DFT results

[rev-vdW-DF2] diffusion of the Si vacancy along the coincidence interface of Si-terminated CoSi2(111) with two sheets of graphene, cell matching 3:7, misorientation 10.9°, strain on graphene 0.1%/0.1% (remark: the same calculation in r2SCAN missed its lab check; an idealized interface): migration barrier in the easiest direction minus the bulk's, plus the segregation energy = -1.00 eV
[RPBE] diffusion of the Ti self-interstitial along the coincidence interface of C54 TiSi2(001) with Ru(0001), matched at 1:3 surface cells, rotated by 29.9°, Ru strained by 2% and 1.4%, with a the shortest axis and c the longest (remark: the same calculation in r2SCAN missed its lab check; an idealized interface; metastable, as the host can rebuild around the defect; the defect's lowest form includes an antisite, and might come apart; a path might leave an antisite behind): migration barrier in the easiest direction minus the bulk's, plus the segregation energy = 0.48 eV